Computed values

Hf2GeSiO8 [I-4], +2% biaxial strain in the (100) plane by PBE (remark: doubtful) => energy relative to the unstrained cell 8.756 meV/atom
NaMo3Se3 [#176], -1% equibiaxial strain in (11-20) by GFN1-xTB (tight binding) => energy relative to the unstrained cell 1.829 meV/atom, mean in-plane stress, positive in tension -1.583 GPa
In2AlAsSb2 [#44], +1.2% equibiaxial strain in (100) by PET-OMAD-S+D3(BJ) (machine-learned potential) => energy relative to the unstrained cell 2.430 meV/atom, mean in-plane stress, positive in tension 1.125 GPa
CoNi2Cu [C2/m], -1% biaxial strain in the (001) plane by EAM (force field) => energy relative to the unstrained cell 1.825 meV/atom, mean in-plane stress, positive in tension -2.662 GPa
In3GaSb4 [#8], -0.5% equibiaxial strain in (001) by MACE-MPA-0 (machine-learned potential) => energy relative to the unstrained cell 0.339 meV/atom, mean in-plane stress, positive in tension -0.319 GPa
rhombohedral LaAlO3 [#167], +1% equibiaxial strain in (11-20) by PET-OMat-S (machine-learned potential) => energy relative to the unstrained cell 2.183 meV/atom, mean in-plane stress, positive in tension 3.444 GPa
beta-PbO2 [#136], +1.6% uniaxial deformation along [110] by SCAN => energy relative to the unstrained cell 2.328 meV/atom, uniaxial stress, positive in tension 3.466 GPa
CsCl-type AgF, +1% equibiaxial strain in (001) by PET-OMat-S (machine-learned potential) => energy relative to the unstrained cell 0.851 meV/atom, mean in-plane stress, positive in tension 1.036 GPa
w-InN, -1% equibiaxial strain in (10-10) by PET-OMat-S (machine-learned potential) => energy relative to the unstrained cell 2.180 meV/atom, mean in-plane stress, positive in tension -2.151 GPa
trigonal Te [#152], (0001) biaxial strain, ε∥ = +2%, ε⊥ = 0 by PET-OMat-S (machine-learned potential) => energy relative to the unstrained cell 3.284 meV/atom, mean in-plane stress, positive in tension 0.649 GPa
tetragonal perovskite BaTiO3, (100) biaxial strain, ε∥ = +1.5%, ε⊥ = 0 by CHGNet 0.3.0+D3(BJ) (machine-learned potential) => energy relative to the unstrained cell 5.181 meV/atom, mean in-plane stress, positive in tension 4.050 GPa
MgHgZnS3 [#156], -2.4% equibiaxial strain in (0001) by PBEsol => energy relative to the unstrained cell 8.696 meV/atom, mean in-plane stress, positive in tension -2.553 GPa
Na2NiTiO4 [#10], +0.75% equibiaxial strain in (100) by CHGNet 0.3.0 (machine-learned potential) => energy relative to the unstrained cell 0.583 meV/atom, mean in-plane stress, positive in tension 1.158 GPa
GaAlPAs [#25], (001) biaxial strain, ε∥ = +1%, ε⊥ = 0 by GFN1-xTB (tight binding) => energy relative to the unstrained cell 1.946 meV/atom, mean in-plane stress, positive in tension 1.277 GPa
tetragonal ZrOS [P4/nmm], -3% uniaxial strain along [110] by r2SCAN => energy relative to the unstrained cell 11.08 meV/atom, uniaxial stress, positive in tension -8.844 GPa
LiFeN [#186], +1.5% uniaxial deformation along [0001] by MACE-MPA-0 (machine-learned potential) (remark: doubtful: it relaxed to a cell whose proportions differ from the given one's by over 8%) => energy relative to the unstrained cell 0.703 meV/atom, uniaxial stress, positive in tension 1.407 GPa
LaScSi2O7 [#5], (001) biaxial strain, ε∥ = -3%, ε⊥ = 0 by PET-MAD-S 1.6 (machine-learned potential) => energy relative to the unstrained cell 22.32 meV/atom, mean in-plane stress, positive in tension -9.592 GPa
Pb2O3 [#63], uniaxial ε_[100] = +2%, ε⊥ = 0 by PET-MAD-S 1.6 (machine-learned potential) => energy relative to the unstrained cell 3.794 meV/atom, uniaxial stress, positive in tension 3.896 GPa
InAl2N3 [#156], +2% uniaxial deformation along [11-20] by LDA (remark: doubtful: it includes the strain energy of another functional's geometry) => energy relative to the unstrained cell 8.265 meV/atom
W2Ti2C3Si [P-3m1], +2.4% shear strain between [11-20] and [1-100] by PET-OMAD-S (machine-learned potential) => energy relative to the unstrained cell 2.509 meV/atom, shear stress 2.957 GPa
BiSbS3, sheet, +1.6% equibiaxial in-plane strain by LDA => energy relative to the unstrained cell 4.331 meV/atom, mean in-plane stress, positive in tension 1.593 N/m
CaB2PtO6 [#148], +1.5% equibiaxial strain in (10-10) by SevenNet-l3i5 (machine-learned potential) => energy relative to the unstrained cell 2.844 meV/atom, mean in-plane stress, positive in tension 2.727 GPa
t-ZrO2, -0.8% equibiaxial strain in (001) by MACE-MPA-0 (machine-learned potential) => energy relative to the unstrained cell 2.367 meV/atom, mean in-plane stress, positive in tension -4.069 GPa
Sr2Sn2As3Cl3 [#8], (100) biaxial strain, ε∥ = -2.25%, ε⊥ = 0 by rev-vdW-DF2 => energy relative to the unstrained cell 7.341 meV/atom, mean in-plane stress, positive in tension -1.856 GPa
Ba2ZrPbO6 [#225], -1.5% equibiaxial strain in (111) by r2SCAN => energy relative to the unstrained cell 6.300 meV/atom, mean in-plane stress, positive in tension -4.198 GPa
antiperovskite Ti3AlN, uniaxial ε_[110] = +3%, ε⊥ = 0 by PBE => energy relative to the unstrained cell 7.253 meV/atom, uniaxial stress, positive in tension 5.346 GPa
zinc-blende HgSe [F-43m], +1.5% biaxial strain in the (001) plane, other dimensions held by Stillinger-Weber (force field) => energy relative to the unstrained cell 4.344 meV/atom, mean in-plane stress, positive in tension 1.604 GPa
InCu7O4 [C2/m], -0.5% uniaxial strain along [001] by MACE-MPA-0+D3(BJ) (machine-learned potential) => energy relative to the unstrained cell 0.018 meV/atom, uniaxial stress, positive in tension -0.091 GPa
PbSnSeTe [#123], uniaxial ε_[100] = +3%, ε⊥ = 0 by AM05 => energy relative to the unstrained cell 6.609 meV/atom, uniaxial stress, positive in tension 2.309 GPa
MgI2O6 [#143], +0.8% equibiaxial strain in (0001) by PBE+D3(BJ) => energy relative to the unstrained cell 0.543 meV/atom, mean in-plane stress, positive in tension 0.915 GPa
monoclinic InSe, +0.75% equibiaxial strain in (010) by PBE+D3(BJ) => energy relative to the unstrained cell 0.750 meV/atom, mean in-plane stress, positive in tension 0.625 GPa
Ag2ZnSnS4 [#121], +0.75% equibiaxial strain in (110) by PET-MAD-S 1.6 (machine-learned potential) => energy relative to the unstrained cell 0.841 meV/atom, mean in-plane stress, positive in tension 0.770 GPa